Calculated properties

Formula & Case & Theory & Remark & d$_{avg}$ of the bonds involved in the stretching mode [angstrom] & Axial component of the bond's Cartesian interatomic force constant [eV/Å²] \\
\hline
α-cristobalite SiO2(101) with 4.9 single silanols per nm² & band of the O-H stretch of OH bonded to Hf (the 3rd highest in wavenumber of 3 such; one mode per cell) at the reacting site after the step O-HfCl(OH)2* + H2O → O-Hf(OH)3* + HCl (earlier: HfCl4 binds at O-H and loses Cl as HCl, then H2O replaces the grafted group's Cl with OH, releasing HCl (twice)), 1.6 nm² cell & r2SCAN+rVV10 & the product may have lower forms & 0.962 & 49.6 \\